Task: estimate the RPBE result for RuO₂ (ruthenia) (P4₂/mnm, no. 136) (rutile type, shear system (001)[010], other stress components held at zero).
Answer: true stress in shear at 36.8% strain 32.6 GPa, true stress in shear at 37.6% strain 32.1 GPa and true stress in shear at 38.5% strain 29.7 GPa